{"compound": "Au2SbSn", "space_group": "Pm", "method": "PBEsol", "⟨d⟩ from the Sb site to its 7 NNs [Å]": 2.982}